First-principles data

[r²SCAN+rVV10] wurtzite GaN with 8.33% B on the cation sublattice, (0001) film at +1% biaxial strain, one quasi-random Ga44B4N48 cell, single domain (remark: not checked against measurements): e33 = 0.76 C/m2, e31 = -0.28 C/m2, e15 = -0.19 C/m2, piezoelectric stress constant e31,f of a clamped thin film = -0.47 C/m2
[DFT-r2SCAN] polar orthorhombic (Pca21) ZrO2 with Mg on 3.12% of the cation sites and compensating vacancies on 1.56% of the O sites, (111) film at +3% biaxial strain, one quasi-random Zr31MgO63 cell, single domain, axis 1 the long one and 3 along the polarization as counted from fluorite (remark: not checked against measurements; the polar phase is strongly distorted): e33 = -1.52 C/m2, e31 = -3.49 C/m2, e32 = -2.61 C/m2, e15 = -0.34 C/m2, e24 = 0.94 C/m2
[DFT-HSE06] wz-GaN:Sr,Ti with 8.33% Sr and 8.33% Ti as percentages of all cation sites, stress-free, one quasi-random Ga40Sr4Ti4N48 cell, single domain (remark: not checked against measurements): e33 = 0.82 C/m2, e31 = -0.29 C/m2, e15 = -0.29 C/m2, piezoelectric stress constant e31,f of a clamped thin film = -0.56 C/m2
[DFT (LDA)] wurtzite Al0.75Sc0.25N with Zn on 2.08% of the cation sites and Zr on 2.08% of the cation sites, stress-free, one quasi-random Al34Sc12ZrZnN48 cell, single domain (remark: not checked against measurements): e33 = 2.48 C/m2, e31 = -0.77 C/m2, e15 = -0.31 C/m2, piezoelectric stress constant e31,f of a clamped thin film = -2.27 C/m2
[DFT-PBEsol] Ce-alloyed polar Pca2₁ HfO2 with Ce on 6.25% of cation sites, (001) film at +2% biaxial strain, one quasi-random Hf30Ce2O64 cell, single domain, axis 1 the long one and 3 along the polarization as counted from fluorite (remark: not checked against measurements): e33 = -2.05 C/m2, e31 = -2.80 C/m2, e32 = -1.77 C/m2, e15 = -0.53 C/m2, e24 = 0.48 C/m2
[DFT (LDA)] polar orthorhombic (Pca21) Hf0.5Zr0.5O2, (011) film at -1% biaxial strain, one quasi-random Hf16Zr16O64 cell, single domain, axis 1 the long one and 3 along the polarization as counted from fluorite (remark: not checked against measurements): e33 = -1.66 C/m2, e31 = -0.99 C/m2, e32 = -1.44 C/m2, e15 = -0.09 C/m2, e24 = 0.81 C/m2
[r²SCAN+rVV10] polar orthorhombic (Pca21) Hf0.25Zr0.75O2 with Sr on 3.12% of the cation sites and compensating vacancies on 1.56% of the O sites, stress-free, one quasi-random Zr24Hf7SrO63 cell, single domain, axis 1 the long one and 3 along the polarization as counted from fluorite (remark: not checked against measurements): e33 = -1.56 C/m2, e31 = -1.48 C/m2, e32 = -1.86 C/m2, e15 = -0.24 C/m2, e24 = 0.63 C/m2
[r²SCAN+rVV10] polar o-HfO2 co-doped on the cation sublattice with Y (6.25%) and Nb (6.25%), (001) film at -2% biaxial strain, one quasi-random Hf28Y2Nb2O64 cell, single domain, axis 1 the long one and 3 along the polarization as counted from fluorite (remark: not checked against measurements): e33 = -0.82 C/m2, e31 = -0.95 C/m2, e32 = -1.52 C/m2, e15 = -0.03 C/m2, e24 = 0.84 C/m2
[DFT-HSE06] wurtzite Al0.75Sc0.25N with carbon and oxygen impurities occupying 2.08% and 2.08% of the anion sublattice, respectively, stress-free, one quasi-random Al36Sc12CN46O cell, single domain (remark: not checked against measurements): e33 = 2.40 C/m2, e31 = -0.74 C/m2, e15 = -0.25 C/m2, piezoelectric stress constant e31,f of a clamped thin film = -2.03 C/m2
[DFT-HSE06] polar orthorhombic (Pca2_1) ZrO2, Y on 6.25% of cation sites, Sc on 6.25% of cation sites, compensating O vacancies on 3.12% of O sites, stress-free, one quasi-random Zr28Y2Sc2O62 cell, single domain, axis 1 the long one and 3 along the polarization as counted from fluorite (remark: not checked against measurements; a more distorted form of the stress-free polar phase is lower): e33 = -0.77 C/m2, e31 = -0.82 C/m2, e32 = -1.41 C/m2, e15 = -0.05 C/m2, e24 = 0.66 C/m2
[DFT-PBEsol] wurtzite-type Al0.75Sc0.25N containing O at 6.25% of anion sites and charge-balancing cation vacancies at 2.08% of cation sites, (0001) film at -1% biaxial strain, one quasi-random Al35Sc12N45O3 cell, single domain (remark: not checked against measurements): e33 = 1.89 C/m2, e31 = -0.72 C/m2, e15 = -0.34 C/m2, piezoelectric stress constant e31,f of a clamped thin film = -1.63 C/m2
[DFT-PBEsol] wurtzite GaN with Be on 8.33% of the cation sites and O on 8.33% of the anion sites, stress-free, one quasi-random Ga44Be4N44O4 cell, single domain (remark: not checked against measurements): e33 = 0.79 C/m2, e31 = -0.18 C/m2, e15 = -0.15 C/m2, piezoelectric stress constant e31,f of a clamped thin film = -0.36 C/m2
[r²SCAN+rVV10] Ni-doped polar orthorhombic ZrO2 (Pca2₁) with Ni on 6.25% of cation sites and charge-compensating vacancies on 3.12% of O sites, stress-free, one quasi-random Zr30Ni2O62 cell, single domain, axis 1 the long one and 3 along the polarization as counted from fluorite (remark: not checked against measurements): e33 = -0.79 C/m2, e31 = -0.30 C/m2, e32 = -1.41 C/m2, e15 = 0.00 C/m2, e24 = 0.84 C/m2
[r²SCAN+rVV10] polar orthorhombic (Pca21) ZrO2 with Mn on 6.25% of the cation sites and compensating vacancies on 3.12% of the O sites, stress-free, one quasi-random Zr30Mn2O62 cell, single domain, axis 1 the long one and 3 along the polarization as counted from fluorite (remark: not checked against measurements): e33 = -1.29 C/m2, e31 = -1.30 C/m2, e32 = -1.75 C/m2, e15 = -0.18 C/m2, e24 = 0.63 C/m2
[r²SCAN+rVV10] wurtzite GaN with 16.7% La on the cation sublattice, (0001) film at 0% biaxial strain, one quasi-random Ga40La8N48 cell, single domain (remark: not checked against measurements): e33 = 0.92 C/m2, e31 = -0.52 C/m2, e15 = -0.47 C/m2, piezoelectric stress constant e31,f of a clamped thin film = -0.85 C/m2
[DFT (LDA)] Pca2₁ HfO2 with 3.12% Ta on cation sites and 1.56% N on anion sites, stress-free, one quasi-random Hf31TaO63N cell, single domain, axis 1 the long one and 3 along the polarization as counted from fluorite (remark: not checked against measurements): e33 = -1.42 C/m2, e31 = -1.34 C/m2, e32 = -1.38 C/m2, e15 = -0.19 C/m2, e24 = 0.73 C/m2
[r²SCAN+rVV10] wz-AlN:Zn,Zr with 8.33% Zn and 8.33% Zr as percentages of all cation sites, (0001) film at +1% biaxial strain, one quasi-random Al40Zn4Zr4N48 cell, single domain (remark: not checked against measurements): e33 = 1.98 C/m2, e31 = -0.59 C/m2, e15 = -0.26 C/m2, piezoelectric stress constant e31,f of a clamped thin film = -1.36 C/m2
[DFT (LDA)] wurtzite Al0.67Sc0.33N with Ga on 16.7% of the cation sites, (0001) film at 0% biaxial strain, one quasi-random Al24Sc16Ga8N48 cell, single domain (remark: not checked against measurements): e33 = 2.60 C/m2, e31 = -0.77 C/m2, e15 = -0.27 C/m2, piezoelectric stress constant e31,f of a clamped thin film = -2.56 C/m2
[DFT-r2SCAN] polar orthorhombic (Pca21) ZrO2 with Sc on 12.5% of the cation sites and Ta on 12.5% of the cation sites, stress-free, one quasi-random Zr24Sc4Ta4O64 cell, single domain, axis 1 the long one and 3 along the polarization as counted from fluorite (remark: not checked against measurements): e33 = -1.55 C/m2, e31 = -2.45 C/m2, e32 = -1.97 C/m2, e15 = -0.41 C/m2, e24 = 0.69 C/m2
[DFT-PBEsol] Bi-doped polar orthorhombic ZrO2 (Pca2₁) with Bi on 12.5% of cation sites and charge-compensating vacancies on 3.12% of O sites, stress-free, one quasi-random Zr28Bi4O62 cell, single domain, axis 1 the long one and 3 along the polarization as counted from fluorite (remark: not checked against measurements): e33 = -1.79 C/m2, e31 = -1.81 C/m2, e32 = -2.08 C/m2, e15 = -0.51 C/m2, e24 = 0.73 C/m2
[DFT-PBEsol] polar orthorhombic (Pca21) HfO2 with Mg on 3.12% of the cation sites and compensating vacancies on 1.56% of the O sites, (001) film at +3% biaxial strain, one quasi-random Hf31MgO63 cell, single domain, axis 1 the long one and 3 along the polarization as counted from fluorite (remark: not checked against measurements): e33 = -2.35 C/m2, e31 = -3.97 C/m2, e32 = -2.21 C/m2, e15 = -0.80 C/m2, e24 = 0.29 C/m2
[DFT-r2SCAN] polar o-HfO2 co-doped on the cation sublattice with Y (12.5%) and Ta (12.5%), stress-free, one quasi-random Hf24Y4Ta4O64 cell, single domain, axis 1 the long one and 3 along the polarization as counted from fluorite (remark: not checked against measurements): e33 = -1.46 C/m2, e31 = -2.20 C/m2, e32 = -1.57 C/m2, e15 = -0.35 C/m2, e24 = 0.68 C/m2
[DFT-PBEsol] cation-deficient wurtzite AlN with 6.25% of cation sites vacant to compensate Si on 18.8% of cation sites, stress-free, one quasi-random Al36Si9N48 cell, single domain (remark: not checked against measurements): e33 = 1.60 C/m2, e31 = -0.64 C/m2, e15 = -0.33 C/m2, piezoelectric stress constant e31,f of a clamped thin film = -1.12 C/m2
[DFT-PBEsol] wz-AlN:Mg,Ti with 12.5% Mg and 12.5% Ti as percentages of all cation sites, stress-free, one quasi-random Al36Mg6Ti6N48 cell, single domain (remark: not checked against measurements): e33 = 2.05 C/m2, e31 = -0.65 C/m2, e15 = -0.26 C/m2, piezoelectric stress constant e31,f of a clamped thin film = -1.62 C/m2
[DFT (LDA)] wurtzite ZnO with Sr on 33.3% of the cation sites, stress-free, one quasi-random Zn32Sr16O48 cell, single domain (remark: not checked against measurements; linear only in small strains): e33 = 1.30 C/m2, e31 = -1.14 C/m2, e15 = -0.67 C/m2, piezoelectric stress constant e31,f of a clamped thin film = -2.00 C/m2
[DFT (LDA)] wurtzite Al0.83Sc0.17N with 2.08% In on the cation sublattice, stress-free, one quasi-random Al39Sc8InN48 cell, single domain (remark: not checked against measurements): e33 = 2.06 C/m2, e31 = -0.73 C/m2, e15 = -0.34 C/m2, piezoelectric stress constant e31,f of a clamped thin film = -1.71 C/m2
[DFT-PBEsol] polar orthorhombic (Pca21) Hf0.5Zr0.5O2 with Fe on 6.25% of the cation sites and compensating vacancies on 1.56% of the O sites, stress-free, one quasi-random Hf15Zr15Fe2O63 cell, single domain, axis 1 the long one and 3 along the polarization as counted from fluorite (remark: not checked against measurements): e33 = -1.74 C/m2, e31 = -2.24 C/m2, e32 = -1.95 C/m2, e15 = -0.31 C/m2, e24 = 0.67 C/m2
[DFT-r2SCAN] Ce-alloyed polar Pca2₁ Hf0.5Zr0.5O2 with Ce on 6.25% of cation sites, (001) film at +2% biaxial strain, one quasi-random Hf15Zr15Ce2O64 cell, single domain, axis 1 the long one and 3 along the polarization as counted from fluorite (remark: not checked against measurements): e33 = -2.18 C/m2, e31 = -3.50 C/m2, e32 = -2.14 C/m2, e15 = -0.63 C/m2, e24 = 0.44 C/m2
[DFT-PBEsol] wz-AlN:Ca,Hf with 8.33% Ca and 8.33% Hf as percentages of all cation sites, (0001) film at -2% biaxial strain, one quasi-random Al40Ca4Hf4N48 cell, single domain (remark: not checked against measurements): e33 = 1.34 C/m2, e31 = -0.74 C/m2, e15 = -0.52 C/m2, piezoelectric stress constant e31,f of a clamped thin film = -1.25 C/m2
[DFT (LDA)] wz-AlN:Ca,Zr with 25% Ca and 25% Zr as percentages of all cation sites, stress-free, one quasi-random Al24Ca12Zr12N48 cell, single domain (remark: not checked against measurements): e33 = 3.29 C/m2, e31 = -0.52 C/m2, e15 = -0.31 C/m2, piezoelectric stress constant e31,f of a clamped thin film = -3.31 C/m2
[DFT (LDA)] wurtzite Al0.75Sc0.25N with 16.7% Ga on the cation sublattice, (0001) film at -2% biaxial strain, one quasi-random Al28Sc12Ga8N48 cell, single domain (remark: not checked against measurements): e33 = 1.58 C/m2, e31 = -0.78 C/m2, e15 = -0.45 C/m2, piezoelectric stress constant e31,f of a clamped thin film = -1.50 C/m2
[r²SCAN+rVV10] wz-GaN:Sr,Ge with 12.5% Sr and 12.5% Ge as percentages of all cation sites, stress-free, one quasi-random Ga36Sr6Ge6N48 cell, single domain (remark: not checked against measurements): e33 = 0.72 C/m2, e31 = -0.33 C/m2, e15 = -0.33 C/m2, piezoelectric stress constant e31,f of a clamped thin film = -0.56 C/m2